Simulation summary

extra Al atom in organosilicate glass (SiCOH) with one methyl group to three Si, averaged over the lowest-energy site in each cell / DD-PBE0 on r²SCAN geometries (remark: not checked against measurements; the glass is a bond-switching model) / double donor level (+2/+1) above E$_{v}$ 3.01 eV / donor level (+1/0) above E$_{v}$ 7.10 eV
ZnTe (space group F-43m), interstitial Ti / DD-RSH-CAM (remark: a lower state may be missing; spin-orbit coupling matters here, and is left out; less sure for a partly filled d or f shell; this method missed its lab check) / double donor level (+2/+1) above E$_{v}$ 1.28 eV / double donor level (+2/+1) below E$_{c}$ 1.52 eV
sinoite (disilicon dinitride oxide), substitutional Sn on the Si site, net magnetization 1 μB (q = -1), 0 μB (q = -2) / r2SCAN (remark: one charge is never the lowest (negative U); this method missed its lab check) / double acceptor level (−1/−2) above E$_{v}$ 3.81 eV / double acceptor level (−1/−2) below E$_{c}$ 1.82 eV
alpha-quartz silicon(IV) oxide (space group #154), substitutional Cr on the Si site, ground-state configuration in each charge state / DD-r²SCAN (remark: not checked against measurements) / acceptor level (0/−1) above E$_{v}$ 5.71 eV / linear pressure coefficient of ε(0/-1) − E$_{VBM}$ 68 meV/GPa / pressure coefficient of E$_{C}$ − ε(0/-1) 61 meV/GPa
free-standing 2H-MoTe$_{2}$ monolayer with Se at the Te site / HSE06 (remark: the defect holds the carrier little better than the perfect sheet does; such values missed their lab check) / acceptor level (0/−1) above E$_{v}$ 1.65 eV / acceptor level (0/−1) below E$_{c}$ -0.08 eV / charge-state transition energy E(0/-1) on the absolute vacuum scale -3.57 eV
tetragonal PbTiO3 (space group P4mm), Ga on Pb's site / DD-RSH-CAM (remark: this method missed its lab check) / transition level (+1/−1) above E$_{v}$ 2.61 eV / transition level (+1/−1) below E$_{c}$ 1.27 eV
Al$_{7}$N$_{8}$Sc (space group #8), As interstitial, ordered phase of the alloy / HSE06 (remark: a lower state may be missing; the host's gap may be too narrow; this method missed its lab check) / transition level (+3/+1) above E$_{v}$ 2.10 eV / transition level (+3/+1) below E$_{c}$ 3.27 eV / donor level (+1/0) above E$_{v}$ 2.22 eV / donor level (+1/0) below E$_{c}$ 3.15 eV / acceptor level (0/−1) above E$_{v}$ 3.54 eV / acceptor level (0/−1) below E$_{c}$ 1.84 eV
tetragonal barium metatitanate, substitutional Sb on the Ba site / DD-RSH-CAM (remark: the perfect host is probably unstable at 0 K) / transition level (+3/+1) above E$_{v}$ 1.12 eV / transition level (+3/+1) below E$_{c}$ 3.23 eV
zinc-blende cadmium monosulfide, substitutional Hf on the Cd site / r²SCAN with HSE06 band edges + a hydrogenic model with r²SCAN's band mass (remark: spin-orbit coupling matters here, and is left out; less sure for a partly filled d or f shell) / double donor level (+2/+1) above E$_{v}$ 2.00 eV / double donor level (+2/+1) below E$_{c}$ 0.11 eV / donor level (+1/0) above E$_{v}$ 2.08 eV / donor level (+1/0) below E$_{c}$ 0.03 eV
HfZrO4 (space group Pc), Cu on Hf's site, net spin 3 μB at charge 0 and 2 μB at charge -1 / r2SCAN (remark: the same atoms are lower as another defect; the spin is unsure; this method missed its lab check) / acceptor level (0/−1) above E$_{v}$ 0.35 eV / acceptor level (0/−1) below E$_{c}$ 4.11 eV
I-for-S substitution in a freestanding 1T-phase SnS$_{2}$ monolayer / r²SCAN+rVV10 (remark: such values missed their lab check) / donor level (+1/0) above E$_{v}$ 1.52 eV / donor level (+1/0) below E$_{c}$ 0.43 eV / charge-state transition energy E(+1/0) on the absolute vacuum scale -5.59 eV
tetraboron carbide (space group #8), substitutional P on the C site, Wyckoff 2a site, 6-fold coordinated by B, mean neighbour distance 1.74 Å / r²SCAN with HSE06 band edges (remark: the host's gap may be too narrow; this method missed its lab check) / transition level (+1/−1) above E$_{v}$ 3.07 eV / transition level (+1/−1) below E$_{c}$ 0.73 eV
cubic BAs (space group F-43m), interstitial Al / r²SCAN with HSE06 band edges (remark: a lower state may be missing) / double donor level (+2/+1) above E$_{v}$ 0.95 eV / double donor level (+2/+1) below E$_{c}$ 0.88 eV
cubic Y2O3 (space group Ia-3), K on Y's site, on the 8a site with 6 O neighbours at a mean 2.28 Å / r²SCAN with HSE06 band edges + a polaron self-interaction correction (remark: the host's gap may be too narrow) / double acceptor level (−1/−2) above E$_{v}$ 1.50 eV / double acceptor level (−1/−2) below E$_{c}$ 4.15 eV
InGaZnO4 (space group P2/m), Mn on Ga's site, with its cations ordered, net spin 4 μB at charge 0 and 5 μB at charge -1 / HSE06 / acceptor level (0/−1) above E$_{v}$ 2.89 eV / acceptor level (0/−1) below E$_{c}$ 0.13 eV
t-zirconium(IV) oxide, Pt interstitial / HSE06 (remark: a lower state may be missing; spin-orbit coupling matters here, and is left out; less sure for a partly filled d or f shell; an unsure finite-size correction; the host's gap may be too narrow; this method missed its lab check) / transition level (+5/+4) above E$_{v}$ 1.20 eV / transition level (+5/+4) below E$_{c}$ 4.54 eV
2H-MoS2 (space group P63/mmc), Hf on Mo's site / DD-RSH-CAM (remark: spin-orbit coupling matters here, and is left out; less sure for a partly filled d or f shell) / acceptor level (0/−1) above E$_{v}$ 0.25 eV / acceptor level (0/−1) below E$_{c}$ 1.22 eV / double acceptor level (−1/−2) above E$_{v}$ 0.74 eV / double acceptor level (−1/−2) below E$_{c}$ 0.73 eV
4H-SiC (space group P63mc), interstitial Ir, in its lowest form at each charge / HSE06 (remark: not checked against measurements) / acceptor level (0/−1) above E$_{v}$ 1.92 eV / linear pressure coefficient of ε(0/-1) − E$_{VBM}$ -6 meV/GPa / pressure coefficient of E$_{C}$ − ε(0/-1) 9 meV/GPa
rutile titanium(IV) oxide, C interstitial / HSE06 (remark: a lower state may be missing; the host's gap is unsure; this method missed its lab check) / transition level (+4/+3) above E$_{v}$ 3.02 eV / transition level (+4/+3) below E$_{c}$ 0.39 eV
extra Cu atom in phosphosilicate glass with one P to eight Si, averaged over the lowest-energy site in each cell / r²SCAN+rVV10 on r²SCAN geometries (remark: not checked against measurements; the glass is a bond-switching model) / double donor level (+2/+1) above E$_{v}$ 0.44 eV / transition level (+1/−1) above E$_{v}$ 3.59 eV
θ-aluminum(III) oxide (space group #12), vacancy–vacancy complex (Vac$_\text{O}$–Vac$_\text{O}$), ground-state configuration in each charge state / DD-r²SCAN (remark: its two charges lie on unlike sites or axes; not checked against measurements) / acceptor level (0/−1) above E$_{v}$ 7.67 eV / linear pressure coefficient of ε(0/-1) − E$_{VBM}$ 16 meV/GPa / pressure coefficient of E$_{C}$ − ε(0/-1) 30 meV/GPa
N-doped amorphous Ga-Zn-O (one N_O, Ga:Zn = 1:5), at an O position whose bonds to Zn were 1.82, 2.05, 2.12 and 2.18 Å long before the defect was created / r2SCAN (remark: a learned potential made the glass; not checked against measurements, and a related check on crystals missed; one site in one model) / transition level (+1/−1) above E$_{v}$ 0.26 eV
wurtzite InN (space group P63mc), Mg on In's site / HSE06 (remark: an unsure finite-size correction; may be too deep; this method missed its lab check) / acceptor level (0/−1) above E$_{v}$ 0.14 eV / acceptor level (0/−1) below E$_{c}$ 0.54 eV [experiment: InN (P63mc): defect level above the valence band = 0.061 eV (for Mg, acceptor, approximate, low temperature, partially carrier-compensated layers, photoluminescence)]
free-standing 2H-WS$_{2}$ monolayer with Ti at the W site / HSE06 (remark: depends on the cell's size; such values missed their lab check) / donor level (+1/0) above E$_{v}$ -0.09 eV / donor level (+1/0) below E$_{c}$ 2.45 eV / charge-state transition energy E(+1/0) on the absolute vacuum scale -6.20 eV
magnesium aluminium oxide spinel (space group #227), substitutional Na on the Mg site / DD-RSH-CAM (remark: a lower state may be missing; the carriers may be the host's own; a charge may not be stable; the host's gap may be too wide; this method missed its lab check) / donor level (+1/0) above E$_{v}$ 2.08 eV / donor level (+1/0) below E$_{c}$ 7.16 eV
in-layer W interstitial defect in free-standing ML 2H-WSe$_{2}$ / dielectric-dependent range-separated hybrid r²SCAN (remark: a charge is only barely stable; such values missed their lab check) / double donor level (+2/+1) above E$_{v}$ 0.02 eV / double donor level (+2/+1) below E$_{c}$ 2.56 eV / charge-state transition energy E(+2/+1) on the absolute vacuum scale -5.75 eV
trigonal tellurium, B interstitial / DD-RSH-CAM (remark: an unsure finite-size correction; a lower state may be missing; spin-orbit coupling matters here, and is left out; a charge may not be stable; this method missed its lab check) / donor level (+1/0) above E$_{v}$ 0.19 eV / donor level (+1/0) below E$_{c}$ 0.25 eV / acceptor level (0/−1) above E$_{v}$ 0.34 eV / acceptor level (0/−1) below E$_{c}$ 0.11 eV
an extra Ge atom in amorphous SiO2, mean over cells' lowest sites / r2SCAN (remark: not checked against measurements; a learned potential made the glass) / double donor level (+2/+1) above E$_{v}$ 2.24 eV / donor level (+1/0) above E$_{v}$ 2.93 eV
alpha-GeSe (space group Pnma), Sn on Se's site / DD-RSH-CAM (remark: a charge may not be stable) / acceptor level (0/−1) above E$_{v}$ 0.81 eV / acceptor level (0/−1) below E$_{c}$ 0.49 eV / double acceptor level (−1/−2) above E$_{v}$ 0.82 eV / double acceptor level (−1/−2) below E$_{c}$ 0.48 eV
monoclinic hafnium(IV) oxide (space group #14), N interstitial / DD-RSH-CAM (remark: a lower state may be missing; a charge may not be stable; this method missed its lab check) / donor level (+1/0) above E$_{v}$ 3.18 eV / donor level (+1/0) below E$_{c}$ 3.61 eV / acceptor level (0/−1) above E$_{v}$ 3.37 eV / acceptor level (0/−1) below E$_{c}$ 3.41 eV
rutile tin(IV) oxide (space group #136), substitutional F on the O site / DD-RSH-CAM + a hydrogenic model with r²SCAN's band mass (remark: the host's gap may be too wide; this method missed its lab check) / donor level (+1/0) above E$_{v}$ 4.12 eV / donor level (+1/0) below E$_{c}$ 0.03 eV
zinc-blende GeSi (space group F-43m), interstitial Mn / DD-RSH-CAM (remark: a lower state may be missing; a less sure level; may be too deep; less sure for a partly filled d or f shell; this method missed its lab check) / donor level (+1/0) above E$_{v}$ 0.98 eV / donor level (+1/0) below E$_{c}$ 0.03 eV